First-principles data

Calculations on a C atom (in a molecule with no bond to the surface; bonded to H, 2 C and Ru; C-C 1.41 to 1.42 Å, C-Ru 2.22 Å; one of 6 alike) of intact adsorbed (benzene)(1,3-cyclohexadiene)ruthenium on α-cristobalite SiO2(101) with 4.9 Q³ silanols/nm² (at a coverage of 0.61/nm²) with HSE06 ΔSCF on r2SCAN+rVV10 geometries (remark: not checked against measurements) yield a core-level C 1s binding-energy shift (relative to C bonded to H, 2 C and Ru in gaseous Ru(C6H6)(chd), a mean over 6 such atoms) of 0.06 eV.
With r2SCAN ΔSCF on r2SCAN+rVV10 geometries, we obtain for a C atom (in C8H24N4Ta; bonded to 3 H and N; one of 8 alike) of the adsorbed product of the step Ta(NMe2)5 → Ta(NMe2)4* + NMe2* on clean (-111)-oriented monoclinic HfO2 surface (at a coverage of 0.76/nm²) (remark: not checked against measurements; the product may have lower forms) a C 1s core-level shift vs. C bonded to 3 H and N in gas-phase Ta(NMe2)5 of 0.25 eV, an initial-state part of the C 1s shift (relative to C bonded to 3 H and N in gaseous Ta(NMe2)5) of 1.26 eV and a final-state (screening) part of the C 1s shift (relative to C bonded to 3 H and N in gaseous Ta(NMe2)5) of -1.01 eV.
Calculations on a C atom (in C6H16HfN2; bonded to 2 H, N and C; one of 2 alike) of the adsorbed product of the step O-H* + O-Hf(NEtMe)3* → (O)2Hf(NEtMe)2* + HNEtMe (earlier: Hf(NEtMe)4 binds at O-H and loses NEtMe as HNEtMe) on hydroxylated monoclinic ZrO2(-111), with 4.5 bridging OH per nm² (coverage 0.75 per nm²) with HSE06 ΔSCF on r2SCAN+rVV10 geometries (remark: not checked against measurements; the product may have lower forms) yield a C 1s BE shift from C with 2 H, N and C as bonded neighbors in TEMAH vapor of -0.80 eV.
With r2SCAN ΔSCF on r2SCAN+rVV10 geometries, we obtain for a C atom (bonded to 3 H and O) of intact adsorbed MeOH on bare, unpassivated amorphous Al2O3 (at a coverage of 0.90/nm²) (remark: not checked against measurements; one small patch, and a learned potential made the glass; at best metastable, as a reacted form is lower) a BE(C 1s) − BE(1s of C bonded to 3 H and O in gaseous MeOH) of 1.10 eV, an initial-state part of the C 1s shift (relative to C bonded to 3 H and O in gaseous MeOH) of 2.22 eV and a final-state (screening) part of the C 1s shift (relative to C bonded to 3 H and O in gaseous MeOH) of -1.12 eV.
With PBEsol ΔSCF on r2SCAN+rVV10 geometries, we obtain for a C atom (in a molecule with no bond to the surface; bonded to H and 2 C; one of 5 alike) of intact adsorbed benzaldehyde on Si(100)-(2×1), with one OH and one H on each dimer, and every OH on the same side of the row (coverage 0.85 per nm²) (remark: not checked against measurements; the surface is metastable, as it has a lower form; at best metastable, as a reacted form is lower; less sure, as electrons probably drifted into a level that the hole pulls down) a core-level C 1s binding-energy shift (relative to C bonded to H and 2 C in gaseous benzaldehyde, a mean over 5 such atoms) of -0.78 eV.
With PBEsol ΔSCF on r2SCAN+rVV10 geometries, we obtain for a C atom (in C10H24N3W; bonded to N and 3 C; one of 2 alike) of reacted W(NtBu)2(NMe2)2 (split into C10H24N3W (on Mo) and C2H6N (on Mo)) on adsorbate-free Mo(110) (at a coverage of 0.65/nm²) (remark: not checked against measurements; other products may be lower) a core-level C 1s binding-energy shift (relative to C bonded to N and 3 C in gaseous W(NtBu)2(NMe2)2, after adding the adsorbate-free surface's work function) of -0.19 eV.
With HSE06 ΔSCF, we obtain for a C atom (bonded to 1 N at 1.54 Å and 3 Si at 1.92 to 2.08 Å; bonded to the added N; 1.3 Å into the 4H-SiC from the interface at the Si face (0001) of 4H-SiC) at a Si dangling bond (backed by three C) with N in place of the Si (charge +1; spin moment 1 μB; 1.2 Å into the 4H-SiC from the interface at the Si face (0001) of 4H-SiC) in a stack of 4H-SiC with SiO2 films on its polar faces (remark: atoms' shifts narrowly missed their lab check; one small model of the interface; the mean of any spin-split line) a ΔEB(C 1s) relative to the same atom in the defect-free system of 2.33 eV.
Calculations on a C atom (bonded to 3 H and Al; one of 3 alike) of gaseous trimethylaluminium (AlMe3) (isolated molecule) with all-electron r2SCAN ΔSCF on r2SCAN+rVV10 geometries (remark: its lab check passed, but lacked some of these elements) yield an EB(C 1s) − EB(C 1s of C bonded to 4 H in gas-phase CH4) of -1.40 eV.